At the DFT-r2SCAN level, Ti5NbNi6Ag3 (Cm, No. 8) (far pair) (remark: doubtful: it includes the strain energy of another functional's geometry) shows an E_int of the pair (< 0 for attraction) of -0.019 eV.
At the B1WC level, RuSi7Ge8 (P-4m2, No. 115) (far pair) (remark: doubtful: it includes the strain energy of another functional's geometry) shows an E_int of the pair (< 0 for attraction) of 0.116 eV.
According to DFT-r2SCAN, Rh8PbGe5Si2 (P1, No. 1) (close pair) (remark: doubtful: the reference from which the result counts may be unsound) has an E_int of the pair (< 0 for attraction) of -0.102 eV.
At the TM level, Ni7SiAl8 (I4/mmm, No. 139) (close pair) (remark: doubtful: it includes the strain energy of another functional's geometry) shows an E_int of the pair (< 0 for attraction) of 0.123 eV.
At the DFT-PBEsol level, La2Nb25C27 (R-3m, No. 166) (far pair) (remark: doubtful) shows an E_int of the pair (< 0 for attraction) of -0.302 eV.
At the r2SCAN+SOC level, Ir13AuRh2 (Pmma, No. 51) (middle pair) (remark: doubtful: it includes the strain energy of another functional's geometry) shows an E_int of the pair (< 0 for attraction) of -0.027 eV.
At the DFT-HSE06 level, Hg13Bi2Se9Te6 (Cm, No. 8) (middle pair) (remark: doubtful: it includes the strain energy of another functional's geometry) shows an E_int of the pair (< 0 for attraction) of 0.253 eV.
At the optB86b-vdW level, Ta2Nb5MoAsP7 (Cm) (close pair) (remark: doubtful: it includes the strain energy of another functional's geometry) shows an E_int of the pair (< 0 for attraction) of 0.078 eV.
According to DFT-PBEsol, BGe5N8 (P1, No. 1) (far pair) (remark: doubtful: the reference from which the result counts may be unsound) has an E_int of the pair (< 0 for attraction) of -0.203 eV.
According to MACE-MPA-0 (machine-learned potential), Zr4Ti7VMo4 (C2/m, No. 12) (far pair) (remark: doubtful) has an E_int of the pair (< 0 for attraction) of 0.030 eV.
At the PET-MAD-S 1.6 (machine-learned potential) level, Sc8TiC6 (P1, No. 1) (far pair) shows an E_int of the pair (< 0 for attraction) of -0.035 eV.
At the MACE-MPA-0 (machine-learned potential) level, Na2ZrGe2SO6 (P1) (far pair) shows an E_int of the pair (< 0 for attraction) of 0.663 eV.
At the SG4 level, Al2In13Ga9Se24 (P31m, No. 157) (close pair) (remark: doubtful: it includes the strain energy of another functional's geometry) shows an E_int of the pair (< 0 for attraction) of 0.178 eV.
According to r2SCAN+rVV10, Nb8FeS9 (R3m, No. 160) (far pair) (remark: doubtful: the cells may be in different spin or electronic states, so their differences needn't come from the stated change) has an E_int of the pair (< 0 for attraction) of -0.774 eV.
At the PET-OMat-S (machine-learned potential) level, La7Pt28Al19Sn2 (P1, No. 1) (close pair) shows an E_int of the pair (< 0 for attraction) of -1.286 eV.
According to r2SCAN+D3(BJ)-ATM, Ga6AlCN6 (C2221, No. 20) (far pair) (remark: doubtful) has an E_int of the pair (< 0 for attraction) of -0.045 eV.